Relaxed structures from a DFT study of these cases:
- tris(methylcyclopentadienyl)yttrium adsorbed on a full inhibitor layer of (dimethylamino)trimethylsilane (bound by SiMe3(NMe2) + H* → SiC3H9* + C2H7N; 2.5 per nm²) on amorphous HfO2 with 6.7 OH per nm²
- the reaction O-H* + Y(MeCp)3 → O-Y(MeCp)2* + MeCpH (Y(MeCp)3 = tris(methylcyclopentadienyl)yttrium) at a full inhibitor layer of (dimethylamino)trimethylsilane (bound by SiMe3(NMe2) + H* → SiC3H9* + C2H7N; 2.5 per nm²) on amorphous HfO2 with 6.7 OH per nm²
- the reaction O-[C3H9Si]* + Y(MeCp)3 → O-Y(MeCp)2* + [C3H9Si]MeCp (Y(MeCp)3 = tris(methylcyclopentadienyl)yttrium) at a full inhibitor layer of (dimethylamino)trimethylsilane (bound by SiMe3(NMe2) + H* → SiC3H9* + C2H7N; 2.5 per nm²) on amorphous HfO2 with 6.7 OH per nm²
- tris(methylcyclopentadienyl)yttrium adsorbed on a full inhibitor layer of (dimethylamino)trimethylsilane (bound by SiMe3(NMe2) + H* → SiC3H9* + C2H7N; 2.5 per nm²), less one molecule per cell, on amorphous HfO2 with 6.7 OH per nm²
- the reaction O-H* + Y(MeCp)3 → O-Y(MeCp)2* + MeCpH (Y(MeCp)3 = tris(methylcyclopentadienyl)yttrium) at a full inhibitor layer of (dimethylamino)trimethylsilane (bound by SiMe3(NMe2) + H* → SiC3H9* + C2H7N; 2.5 per nm²), less one molecule per cell, on amorphous HfO2 with 6.7 OH per nm²
- the reaction O-[C3H9Si]* + Y(MeCp)3 → O-Y(MeCp)2* + [C3H9Si]MeCp (Y(MeCp)3 = tris(methylcyclopentadienyl)yttrium) at a full inhibitor layer of (dimethylamino)trimethylsilane (bound by SiMe3(NMe2) + H* → SiC3H9* + C2H7N; 2.5 per nm²), less one molecule per cell, on amorphous HfO2 with 6.7 OH per nm²

They can include metastable forms and reference structures, such as a clean host or a free molecule. Learned potentials proposed many of the starting structures, and made any amorphous part.

A slab (C27H59Hf28O63Si3Y), relaxed in r2SCAN+rVV10 with the first 49 atoms held:
181
Lattice="11.0452 0 0 -0.3012 10.8186 0 0 0 32.5" pbc="T T F"
H 3.936 6.808 6
O 4.147 7.473 6.655
H 0.503 1.544 7.021
H 2.618 3.776 7.005
O 1.034 0.885 7.479
O 1.971 3.436 7.627
H 6.892 8.544 7.691
O 1.544 9.102 7.869
O 9.528 8.735 8.066
Hf 3.057 7.979 8.209
H 4.377 10.627 8.22
O 2.018 6.307 8.3
O 4.565 9.685 8.312
O 6.901 8.257 8.61
Hf -0.088 9.996 8.559
O 10.165 4.413 8.75
Hf 2.333 1.742 8.914
O 4.261 1.958 8.916
Hf 1.026 4.792 8.981
H 6.879 6.044 8.958
O 9.872 0.572 9.287
O 6.962 5.309 9.578
O 7.571 2.533 9.751
Hf 8.725 8.243 9.782
O 1.72 0.124 9.932
Hf 5.617 9.168 10.042
O 1.548 3.061 10.13
Hf 8.717 4.309 10.109
O 3.958 7.954 10.117
Hf 5.618 2.347 10.356
O 9.403 6.454 10.389
O 10.53 9.066 10.431
O 5.564 0.263 10.567
Hf 8.797 1.012 10.78
O 7.66 9.826 10.836
O 0.983 5.385 10.872
O 5.046 4.194 10.951
O 6.887 7.56 10.973
O 9.74 2.813 11.216
Hf 6.206 5.764 11.69
O 1.466 8.172 11.661
Hf 0.733 10.249 11.7
Hf -0.152 6.857 11.828
Hf 0.517 3.438 11.92
O 7.726 4.499 11.956
O 4.279 2.079 12.061
O 6.846 1.814 12.203
Hf 3.387 7.977 12.179
O 5.192 9.052 12.168
O 9.965 0.186 12.261
O 4.169 6.125 12.343
O 0.997 1.493 12.351
Hf 5.188 0.308 12.645
O 10.277 5.046 12.583
O 2.781 10.195 12.573
Hf 4.033 3.957 12.804
O 9.4 8.107 12.821
Hf 7.371 8.665 12.769
O 2.063 4.024 13.147
O 6.752 6.867 13.468
O 6.726 10.454 13.494
Hf 7.473 3.16 13.58
O 5.798 4.326 13.594
O 0.435 9.914 13.73
O 0.415 6.866 13.905
Hf 10.767 1.07 13.988
O -0.067 3.161 14.184
O 8.842 1.756 14.322
O 3.003 8.103 14.255
Hf 10.252 5.155 14.566
O 4.205 10.811 14.557
Hf 2.248 10.079 14.741
O 3.844 2.793 14.8
O 8.302 4.703 14.844
Hf 10.144 8.618 14.758
O 6.467 1.884 14.908
H 5.661 5.024 14.912
O 7.889 8.727 14.923
O 1.528 1.239 15.074
Hf 1.86 3.342 15.096
Hf 7.867 0.172 15.168
O 3.199 5.226 15.153
Hf 7.514 6.631 15.413
Hf 1.9 6.814 15.387
O 9.584 10.527 15.385
O 9.544 6.839 15.599
O 0.756 5.028 15.815
O 5.776 5.447 15.833
Hf 4.819 1.468 15.906
O 0.985 8.646 15.86
O 3.311 0.076 16.676
O 6.551 0.232 16.804
Hf 4.166 4.867 16.936
H 10.436 2.935 16.985
H 5.075 8.415 17.131
H 2.582 0.378 17.226
O 2.534 3.43 17.162
H 0.045 1.329 17.347
O 2.887 6.567 17.259
O 7.269 7.026 17.327
O 5.126 2.974 17.387
C 10.94 2.335 17.748
H 6.009 3.083 17.757
H 6.477 6.735 17.792
H 8.368 8.975 17.909
H 2.922 7.08 18.073
C 5 8.884 18.115
H 4.006 9.329 18.181
H 1.351 9.131 18.341
Si 6.261 10.241 18.267
Si 1.465 3.118 18.406
H 8.681 10.641 18.479
H 10.241 2.261 18.59
O 5.011 5.503 18.641
C 8.032 9.764 18.582
H 8.073 4.955 18.698
H 0.553 5.396 18.658
H 5.091 8.105 18.871
H -0.235 8.587 18.858
H 7.421 3.342 19.04
H 2.62 0.986 19.123
C 0.673 9.088 19.197
C 1.062 4.685 19.313
H 5.041 1.023 19.43
C 7.547 4.352 19.443
H 0.391 10.122 19.434
C 6.021 0.582 19.629
C 2.263 1.909 19.586
H 8.147 9.394 19.602
H 1.951 5.18 19.716
H 6.731 1.395 19.795
Si 5.954 5.213 19.955
H 3.115 2.377 20.084
H 7.103 7.4 20.08
H 0.402 4.476 20.16
H 8.203 4.247 20.313
H 1.545 1.625 20.362
C 1.275 8.36 20.362
H 3.394 9.072 20.409
H 10.137 0.862 20.544
H 5.949 0.023 20.568
H 4.926 3.134 20.837
C 6.47 6.821 20.757
C 2.619 8.445 20.829
H 5.611 7.436 21.034
H 10.622 7.135 21.081
C 5.027 4.163 21.19
C 0.608 7.434 21.189
H 9.33 9.067 21.301
H 4.027 4.564 21.378
C 9.91 1.156 21.572
H 8.86 1.467 21.588
H 7.046 6.624 21.666
H 3.89 0.891 21.765
H 10.511 2.034 21.82
C 2.76 7.578 21.935
H 5.555 4.123 22.147
C 1.506 6.971 22.175
H 1.832 2.704 22.309
C 9.616 9.473 22.259
C 10.143 0.028 22.529
H 3.661 7.399 22.501
C 3.552 0.502 22.715
Y 1.196 9.575 22.765
H 1.293 6.233 22.937
H 4.499 9.504 22.97
C 2.003 2.482 23.364
C 9.822 8.741 23.447
C 3.748 10.172 23.361
C 2.596 1.124 23.568
H 9.724 7.671 23.561
H 2.685 3.253 23.739
C 10.48 0.133 23.897
H 1.058 2.603 23.896
H 10.697 1.052 24.419
C 10.185 9.659 24.462
C 3.065 10.033 24.588
C 2.486 0.319 24.72
H 3.221 9.253 25.321
H 10.396 9.417 25.494
H 1.849 0.521 25.569

A slab (C27H59Hf28O63Si3Y), relaxed in r2SCAN+rVV10 with the first 49 atoms held:
181
Lattice="11.0452 0 0 -0.3012 10.8186 0 0 0 32.5" pbc="T T F"
H 3.936 6.808 6
O 4.147 7.473 6.655
H 0.503 1.544 7.021
H 2.618 3.776 7.005
O 1.034 0.885 7.479
O 1.971 3.436 7.627
H 6.892 8.544 7.691
O 1.544 9.102 7.87
O 9.528 8.735 8.066
Hf 3.057 7.979 8.209
H 4.377 10.627 8.22
O 2.018 6.307 8.3
O 4.565 9.685 8.312
O 6.901 8.257 8.61
Hf -0.088 9.996 8.559
O 10.165 4.413 8.75
Hf 2.333 1.742 8.914
O 4.261 1.958 8.916
Hf 1.026 4.792 8.981
H 6.879 6.044 8.958
O 9.872 0.572 9.287
O 6.962 5.309 9.578
O 7.571 2.533 9.751
Hf 8.725 8.243 9.782
O 1.72 0.124 9.932
Hf 5.617 9.168 10.042
O 1.548 3.061 10.13
Hf 8.717 4.309 10.109
O 3.958 7.954 10.117
Hf 5.618 2.347 10.356
O 9.403 6.454 10.389
O 10.53 9.066 10.431
O 5.564 0.263 10.567
Hf 8.797 1.012 10.78
O 7.66 9.826 10.836
O 0.983 5.385 10.872
O 5.046 4.194 10.951
O 6.887 7.56 10.973
O 9.74 2.813 11.216
Hf 6.206 5.764 11.69
O 1.466 8.172 11.661
Hf 0.733 10.249 11.7
Hf -0.152 6.857 11.828
Hf 0.517 3.438 11.92
O 7.726 4.499 11.956
O 4.279 2.079 12.061
O 6.846 1.814 12.203
Hf 3.387 7.977 12.179
O 5.192 9.052 12.168
O 9.966 0.182 12.262
O 4.174 6.124 12.345
O 0.997 1.493 12.351
Hf 5.177 0.304 12.643
O 10.285 5.045 12.595
O 2.785 10.195 12.571
Hf 4.038 3.956 12.808
O 9.402 8.104 12.802
Hf 7.378 8.69 12.756
O 2.068 4.013 13.15
O 6.74 6.889 13.471
O 6.711 10.462 13.494
Hf 7.487 3.148 13.581
O 5.808 4.315 13.59
O 0.44 9.912 13.734
O 0.385 6.882 13.919
Hf 10.777 1.068 13.993
O -0.065 3.161 14.2
O 2.995 8.108 14.245
O 8.849 1.742 14.312
O 4.501 0.015 14.558
Hf 10.238 5.158 14.58
O 3.86 2.795 14.823
O 8.295 4.695 14.836
Hf 10.137 8.611 14.755
Hf 2.25 10.081 14.757
O 6.481 1.887 14.934
H 5.75 4.881 14.929
O 7.926 8.758 14.872
O 1.545 1.238 15.08
Hf 1.865 3.343 15.101
O 3.214 5.233 15.136
Hf 7.886 0.154 15.169
Hf 7.454 6.659 15.382
Hf 1.897 6.824 15.379
O 9.606 10.533 15.398
O 9.489 6.841 15.62
O 0.762 5.037 15.814
Hf 4.835 1.464 15.921
O 5.849 5.318 15.855
O 0.986 8.643 15.875
O 3.373 0.009 16.684
O 6.645 0.23 16.847
Hf 4.177 4.874 16.904
O 2.56 3.438 17.149
O 6.831 7.423 17.091
O 2.917 6.598 17.213
H 0.035 1.494 17.27
H 10.441 3.156 17.254
H 2.731 0.172 17.381
O 5.125 2.973 17.43
H 6.192 6.946 17.638
H 6.04 3.077 17.717
C -0.06 2.417 17.85
H 8.326 8.811 17.934
H 2.978 7.119 18.018
H 9.111 10.399 18.176
H 7.654 4.126 18.408
Si 6.648 10.584 18.423
Si 1.589 3.061 18.452
C 8.306 9.736 18.51
O 4.984 5.656 18.581
H 5.111 8.635 18.557
H 10.365 2.195 18.725
H 4.283 10.165 18.847
H 0.852 5.367 18.901
H 8.181 5.723 18.899
C 5.199 9.604 19.048
H 3.498 1.614 19.136
H 1.735 8.51 19.097
H 7.878 1.959 19.162
C 7.659 4.827 19.248
H 1.965 0.735 19.319
C 2.451 1.709 19.436
C 7.087 1.284 19.501
C 1.361 4.589 19.476
H 6.156 1.847 19.561
H 8.506 9.487 19.556
H 2.319 4.997 19.81
Si 5.957 5.331 19.862
H 8.262 4.382 20.045
H 3.083 7.767 19.998
C 2.167 8.359 20.093
H 5.27 9.45 20.127
H 10.275 8.392 20.226
H 4.725 3.213 20.348
H 10.47 0.317 20.372
H 0.764 4.397 20.372
H 6.795 7.61 20.393
H 2.487 9.346 20.447
H 7.341 0.976 20.521
H 2.446 1.94 20.503
C 5.122 4.042 20.935
C 6.219 6.847 20.923
C 1.19 7.684 21.004
C 10.821 7.807 20.952
H 9.624 1.68 21.09
H 5.274 7.293 21.241
C 10.419 0.947 21.263
H 0.309 1.504 21.341
H 4.279 4.499 21.464
H 5.801 3.63 21.686
H 6.772 6.572 21.826
H 8.49 9.348 21.831
H 3.685 0.431 22.004
C 1.495 6.784 22.044
C 10.266 6.993 21.961
H 9.214 6.866 22.168
H 2.489 6.474 22.33
C 10.153 0.155 22.504
C 9.009 9.847 22.636
C 0.288 6.375 22.656
H 3.702 8.647 22.762
C 3.453 0.701 23.037
H 2.686 1.48 23.019
Y 0.464 8.974 23.251
H 4.356 1.152 23.458
H 0.194 5.671 23.472
C 3.101 8.982 23.596
C 10.627 0.478 23.802
C 2.726 10.33 23.84
H 0.227 1.312 24.033
C 8.988 9.458 23.992
H 8.422 8.635 24.406
C 2.585 8.179 24.634
H 2.706 7.111 24.737
C 9.796 10.365 24.719
C 1.987 10.345 25.043
H 1.862 0.403 25.507
C 1.879 9.023 25.523
H 9.969 10.351 25.785
H 1.38 8.716 26.432

A slab (C27H59Hf28O63Si3Y), relaxed in r2SCAN+rVV10 with the first 49 atoms held:
181
Lattice="11.0452 0 0 -0.3012 10.8186 0 0 0 32.5" pbc="T T F"
H 3.936 6.808 6
O 4.147 7.473 6.655
H 0.503 1.544 7.021
H 2.618 3.776 7.005
O 1.034 0.885 7.479
O 1.971 3.436 7.627
H 6.892 8.544 7.691
O 1.544 9.102 7.869
O 9.528 8.735 8.066
Hf 3.057 7.979 8.209
H 4.377 10.627 8.22
O 2.018 6.307 8.3
O 4.565 9.685 8.312
O 6.901 8.257 8.61
Hf -0.088 9.996 8.559
O 10.165 4.413 8.75
Hf 2.333 1.742 8.914
O 4.261 1.958 8.916
Hf 1.026 4.792 8.981
H 6.879 6.044 8.958
O 9.872 0.572 9.287
O 6.962 5.309 9.578
O 7.571 2.533 9.751
Hf 8.725 8.243 9.782
O 1.72 0.124 9.932
Hf 5.617 9.168 10.042
O 1.548 3.061 10.13
Hf 8.717 4.309 10.109
O 3.958 7.954 10.117
Hf 5.618 2.347 10.356
O 9.403 6.454 10.389
O 10.53 9.066 10.431
O 5.564 0.263 10.567
Hf 8.797 1.012 10.78
O 7.66 9.826 10.836
O 0.983 5.385 10.872
O 5.046 4.194 10.951
O 6.887 7.56 10.973
O 9.74 2.813 11.216
Hf 6.206 5.764 11.69
O 1.466 8.172 11.661
Hf 0.733 10.249 11.7
Hf -0.152 6.857 11.828
Hf 0.517 3.438 11.92
O 7.726 4.499 11.956
O 4.279 2.079 12.061
O 6.846 1.814 12.203
Hf 3.387 7.977 12.179
O 5.192 9.052 12.168
O 9.966 0.183 12.26
O 4.173 6.124 12.347
O 0.998 1.494 12.352
Hf 5.184 0.306 12.642
O 10.281 5.046 12.59
O 2.782 10.193 12.569
Hf 4.035 3.956 12.805
O 9.399 8.104 12.808
Hf 7.374 8.678 12.763
O 2.066 4.017 13.15
O 6.739 6.879 13.473
O 6.719 10.458 13.495
Hf 7.481 3.153 13.581
O 5.803 4.315 13.588
O 0.435 9.913 13.731
O 0.395 6.877 13.916
Hf 10.774 1.069 13.991
O -0.068 3.161 14.194
O 8.847 1.747 14.314
O 2.998 8.103 14.25
O 4.5 0.011 14.548
Hf 10.241 5.158 14.574
Hf 2.248 10.079 14.749
O 3.854 2.8 14.831
O 8.295 4.699 14.84
Hf 10.137 8.612 14.755
O 6.476 1.887 14.926
H 5.714 4.919 14.925
O 7.911 8.743 14.892
O 1.538 1.237 15.079
Hf 1.859 3.342 15.1
O 3.206 5.234 15.146
Hf 7.88 0.164 15.169
Hf 7.47 6.646 15.399
Hf 1.896 6.821 15.389
O 9.597 10.53 15.391
O 9.506 6.839 15.618
O 0.757 5.039 15.811
O 5.818 5.346 15.85
Hf 4.832 1.457 15.916
O 0.981 8.645 15.864
O 3.375 0.003 16.668
O 6.605 0.237 16.832
Hf 4.162 4.852 16.916
H 10.872 1.688 17.147
O 2.515 3.428 17.156
O 2.897 6.568 17.249
O 6.979 7.295 17.19
H 10.333 3.385 17.288
H 2.738 0.185 17.365
O 5.081 2.943 17.443
H 6.274 6.878 17.703
H 4.828 8.683 17.703
C 10.845 2.567 17.8
H 5.964 3.029 17.818
H 8.44 8.969 17.766
H 2.931 7.043 18.085
Si 1.502 3.043 18.423
Si 6.476 10.399 18.36
H 8.934 10.567 18.399
H 7.593 3.709 18.499
H 0.213 7.822 18.483
C 8.216 9.744 18.498
O 5.017 5.591 18.583
H 1.505 8.999 18.625
C 5.067 9.212 18.627
H 10.234 2.304 18.671
H 8.151 5.354 18.73
H 1.754 0.608 18.933
H 4.18 9.771 18.937
H 0.888 5.334 19.024
H 3.28 1.476 19.233
C 7.626 4.528 19.223
C 0.665 8.552 19.162
C 2.192 1.538 19.312
H -0.089 9.329 19.317
H 5.3 8.474 19.394
C 1.379 4.51 19.548
H 8.362 9.301 19.486
C 6.626 0.928 19.645
H 5.673 1.457 19.586
H 7.429 1.667 19.576
H 2.35 4.874 19.894
Si 5.974 5.18 19.85
H 8.246 4.188 20.058
H 4.585 3.171 20.347
H 1.943 1.578 20.375
H 0.782 4.285 20.437
H 7.017 7.385 20.362
C 1.109 7.91 20.44
H 3.313 8.225 20.411
H 6.684 0.481 20.644
H 10.43 0.937 20.579
C 5.048 3.968 20.932
C 6.403 6.664 20.907
C 2.448 7.805 20.905
H 10.268 7.1 21.282
H 5.504 7.172 21.264
H 4.057 0.453 21.398
C 0.293 7.22 21.361
H 9.261 9.271 21.446
H 4.245 4.497 21.455
C 10.291 1.283 21.608
H 9.292 1.728 21.662
H 5.689 3.501 21.684
H -0.032 2.078 21.803
H 6.968 6.341 21.786
C 2.448 7.069 22.11
H 2.373 2.523 22.18
C 3.785 0.092 22.381
C 1.107 6.721 22.402
C 9.677 9.644 22.37
H 4.549 8.967 22.501
C 10.42 0.157 22.585
H 3.311 6.819 22.71
Y 1.273 9.379 22.712
C 3.928 9.712 22.973
C 2.579 2.239 23.213
H 0.771 6.138 23.248
C 3.018 0.814 23.339
H 3.375 2.906 23.562
C 9.846 8.915 23.564
H 9.596 7.876 23.717
H 1.693 2.458 23.81
C 10.859 0.238 23.925
C 3.388 9.643 24.274
H 0.198 1.122 24.407
C 2.954 0.018 24.501
C 10.412 9.786 24.525
H 3.547 8.848 24.989
H 2.452 0.285 25.419
H 10.651 9.537 25.55

A slab (C9H38Hf28O63Si3), relaxed in r2SCAN+rVV10 with the first 49 atoms held:
141
Lattice="11.0452 0 0 -0.3012 10.8186 0 0 0 30" pbc="T T F"
H 3.936 6.808 6
O 4.147 7.473 6.655
H 0.503 1.544 7.021
H 2.618 3.776 7.005
O 1.034 0.885 7.479
O 1.971 3.436 7.627
H 6.892 8.544 7.691
O 1.544 9.102 7.87
O 9.528 8.735 8.066
Hf 3.057 7.979 8.209
H 4.377 10.627 8.22
O 2.018 6.307 8.3
O 4.565 9.685 8.312
O 6.901 8.257 8.61
Hf -0.088 9.996 8.559
O 10.165 4.413 8.75
Hf 2.333 1.742 8.914
O 4.261 1.958 8.916
Hf 1.026 4.792 8.981
H 6.879 6.044 8.958
O 9.872 0.572 9.287
O 6.962 5.309 9.578
O 7.571 2.533 9.751
Hf 8.725 8.243 9.782
O 1.72 0.124 9.932
Hf 5.617 9.168 10.042
O 1.548 3.061 10.13
Hf 8.717 4.309 10.109
O 3.958 7.954 10.117
Hf 5.618 2.347 10.356
O 9.403 6.454 10.389
O 10.53 9.066 10.431
O 5.564 0.263 10.567
Hf 8.797 1.012 10.78
O 7.66 9.826 10.836
O 0.983 5.385 10.872
O 5.046 4.194 10.951
O 6.887 7.56 10.973
O 9.74 2.813 11.216
Hf 6.206 5.764 11.69
O 1.466 8.172 11.661
Hf 0.733 10.249 11.7
Hf -0.152 6.857 11.828
Hf 0.517 3.438 11.92
O 7.726 4.499 11.956
O 4.279 2.079 12.061
O 6.846 1.814 12.203
Hf 3.387 7.977 12.179
O 5.192 9.052 12.168
O 9.962 0.182 12.264
O 4.17 6.122 12.345
O 0.994 1.492 12.352
Hf 5.176 0.303 12.641
O 10.285 5.045 12.59
O 2.783 10.194 12.565
Hf 4.034 3.96 12.805
O 9.402 8.102 12.807
Hf 7.376 8.685 12.759
O 2.067 4.003 13.153
O 6.739 6.885 13.467
O 6.712 10.46 13.499
Hf 7.485 3.146 13.583
O 5.805 4.311 13.587
O 0.436 9.913 13.733
O 0.399 6.878 13.914
Hf 10.773 1.069 13.994
O -0.067 3.162 14.203
O 3.001 8.108 14.248
O 8.847 1.741 14.316
O 4.493 0.013 14.551
Hf 10.245 5.159 14.574
O 8.3 4.697 14.831
Hf 10.14 8.612 14.755
Hf 2.244 10.083 14.753
O 6.486 1.886 14.942
O 3.859 2.809 14.862
H 5.734 4.911 14.91
O 7.919 8.748 14.879
O 1.542 1.24 15.076
Hf 1.862 3.347 15.112
O 3.207 5.23 15.133
Hf 7.878 0.154 15.175
Hf 7.474 6.647 15.38
Hf 1.906 6.824 15.384
O 9.598 10.528 15.396
O 9.506 6.839 15.613
O 0.759 5.048 15.817
O 5.837 5.341 15.837
Hf 4.838 1.449 15.928
O 0.989 8.644 15.869
O 3.35 0.025 16.682
O 6.571 0.184 16.82
Hf 4.186 4.847 16.899
H 10.372 3.054 17.16
O 2.504 3.485 17.178
O 2.966 6.597 17.217
O 6.962 7.339 17.151
H 2.672 0.223 17.335
H 0.082 1.458 17.341
O 5.066 2.933 17.443
H 4.778 8.64 17.57
H 6.258 6.92 17.663
C 10.941 2.413 17.84
H 5.909 3 17.903
H 3.091 7.158 17.987
H 8.378 8.939 18.009
H 7.601 3.641 18.261
H 8.265 5.249 18.439
Si 6.354 10.348 18.36
H 8.793 10.628 18.404
Si 1.468 3.222 18.457
C 4.972 9.105 18.537
H 0.614 5.535 18.611
O 5.062 5.551 18.579
C 8.114 9.797 18.627
H 10.295 2.216 18.702
H 4.063 9.619 18.856
C 7.728 4.459 18.974
H 2.569 1.107 19.244
C 1.084 4.835 19.305
H 5.201 8.322 19.258
H 5.313 1.296 19.479
C 6.313 0.878 19.608
H 7.039 1.694 19.574
C 2.299 2.075 19.673
Si 6.178 5.214 19.736
H 1.991 5.302 19.701
H 8.28 9.524 19.672
H 8.39 4.091 19.764
H 7.217 7.461 19.905
H 3.213 2.527 20.062
H 0.402 4.673 20.144
H 1.639 1.881 20.523
H 6.355 0.45 20.614
C 6.777 6.753 20.608
H 5.181 3.109 20.652
C 5.426 4.1 21.032
H 5.985 7.256 21.167
H 7.557 6.473 21.323
H 4.51 4.551 21.424
H 6.114 3.966 21.871

A slab (C27H59Hf28O63Si3Y), relaxed in r2SCAN+rVV10 with the first 49 atoms held:
181
Lattice="11.0452 0 0 -0.3012 10.8186 0 0 0 32.5" pbc="T T F"
H 3.936 6.808 6
O 4.147 7.473 6.655
H 0.503 1.544 7.021
H 2.618 3.776 7.005
O 1.034 0.885 7.479
O 1.971 3.436 7.627
H 6.892 8.544 7.691
O 1.544 9.102 7.87
O 9.528 8.735 8.066
Hf 3.057 7.979 8.209
H 4.377 10.627 8.22
O 2.018 6.307 8.3
O 4.565 9.685 8.312
O 6.901 8.257 8.61
Hf -0.088 9.996 8.559
O 10.165 4.413 8.75
Hf 2.333 1.742 8.914
O 4.261 1.958 8.916
Hf 1.026 4.792 8.981
H 6.879 6.044 8.958
O 9.872 0.572 9.287
O 6.962 5.309 9.578
O 7.571 2.533 9.751
Hf 8.725 8.243 9.782
O 1.72 0.124 9.932
Hf 5.617 9.168 10.042
O 1.548 3.061 10.13
Hf 8.717 4.309 10.109
O 3.958 7.954 10.117
Hf 5.618 2.347 10.356
O 9.403 6.454 10.389
O 10.53 9.066 10.431
O 5.564 0.263 10.567
Hf 8.797 1.012 10.78
O 7.66 9.826 10.836
O 0.983 5.385 10.872
O 5.046 4.194 10.951
O 6.887 7.56 10.973
O 9.74 2.813 11.216
Hf 6.206 5.764 11.69
O 1.466 8.172 11.661
Hf 0.733 10.249 11.7
Hf -0.152 6.857 11.828
Hf 0.517 3.438 11.92
O 7.726 4.499 11.956
O 4.279 2.079 12.061
O 6.846 1.814 12.203
Hf 3.387 7.977 12.179
O 5.192 9.052 12.168
O 9.984 0.178 12.243
O 1.005 1.511 12.365
O 4.146 6.122 12.378
Hf 5.183 0.312 12.63
O 10.305 5.04 12.621
O 2.782 10.193 12.554
Hf 4.034 3.932 12.789
O 9.383 8.109 12.762
Hf 7.354 8.693 12.769
O 2.07 4.085 13.245
O 6.729 6.885 13.479
O 6.649 10.462 13.527
Hf 7.46 3.173 13.6
O 5.791 4.34 13.559
O 0.437 9.901 13.739
O 0.357 6.926 13.917
Hf 10.737 1.046 13.98
O 2.986 8.158 14.236
O 8.812 1.702 14.259
O -0.081 3.127 14.256
O 4.394 0.279 14.489
Hf 10.287 5.16 14.6
Hf 10.066 8.592 14.716
Hf 2.271 10.143 14.727
O 8.342 4.641 14.823
O 7.943 8.79 14.819
O 3.842 3.029 14.854
O 6.473 1.96 14.987
O 1.547 1.194 15.068
Hf 7.864 0.145 15.18
Hf 1.846 3.215 15.167
H 5.625 4.737 15.271
Hf 7.35 6.547 15.39
Hf 1.875 6.981 15.429
O 9.598 10.539 15.388
O 9.443 6.823 15.588
O 0.951 5.057 15.719
O 0.988 8.671 15.945
Hf 4.832 1.595 15.98
O 5.857 5.239 16.077
O 3.319 6.28 16.516
O 3.225 10.809 16.645
O 6.605 0.247 16.851
O 6.662 7.625 16.884
H 9.01 1.984 17.147
O 2.531 3.167 17.183
H 0.012 1.115 17.355
H 8.053 4.753 17.429
H 6.133 7.146 17.535
H 2.943 10.632 17.545
H 1.339 0.028 17.599
O 5.114 2.926 17.605
H 6.049 3.118 17.749
Hf 4.121 4.922 17.697
H 9.193 9.834 17.733
C 0.825 0.875 18.043
H 8.669 6.313 18.027
H 3.813 8.727 17.973
C 8.473 1.917 18.102
H 7.876 2.823 18.177
Si 7.468 0.347 18.285
H 10.772 3.713 18.302
C 8.406 5.294 18.313
H 7.857 8.799 18.251
H -0.031 6.154 18.408
H 0.331 8.778 18.37
C 8.356 9.752 18.432
Si 1.775 2.428 18.485
H 9.311 4.808 18.662
O 5.673 5.52 18.806
H 9.226 1.978 18.89
H 0.344 0.533 18.968
C 0.439 3.533 19.109
C 3.816 8.831 19.05
O 2.972 5.412 19.168
C -0.026 6.792 19.278
C 0.179 8.183 19.259
H 0.864 4.484 19.407
H 8.791 9.745 19.436
H 2.142 10.244 19.498
H 3.738 1.336 19.58
Si 7.076 5.35 19.614
H 5.477 7.495 19.611
H 5.644 1.215 19.728
C 6.414 0.449 19.799
C 3.02 2.113 19.834
C 2.961 9.634 19.847
H 10.937 3.088 19.945
C 4.715 8.182 19.916
H 5.636 10.314 20.011
H 3.571 3.023 20.085
H 6.588 2.953 20.166
Y 2.343 7.094 20.271
H 7.618 7.7 20.37
H 7.058 0.702 20.648
C 10.862 6.392 20.627
C 0.119 8.648 20.593
H 2.494 1.78 20.734
C 7.015 3.811 20.679
C 7.441 6.726 20.829
H 0.216 9.676 20.911
H 8.014 3.528 21.025
H 10.65 5.395 20.984
C 4.397 8.554 21.238
C 3.316 9.47 21.204
H 2.106 4.29 21.343
H 8.353 6.452 21.364
C -0.1 7.551 21.446
H 6.398 3.997 21.564
H 6.642 6.831 21.567
H 4.331 5.629 21.654
H 4.937 8.261 22.128
C 2.386 4.839 22.233
H 1.724 10.503 22.234
C 3.525 5.564 22.375
C 2.764 10.21 22.381
H 3.637 0.307 22.565
C 10.722 7.619 22.925
H 9.877 8.274 23.155
H 10.501 6.634 23.337
H 2.814 9.611 23.295
C 1.64 4.853 23.482
H 0.544 8.011 23.467
H 0.685 4.367 23.632
C 3.579 6.083 23.782
H 3.652 7.175 23.843
H 4.466 5.701 24.305
C 2.313 5.572 24.406
C 1.904 5.889 25.797
H 1.769 6.967 25.932
H 0.966 5.398 26.055
H 2.665 5.578 26.519
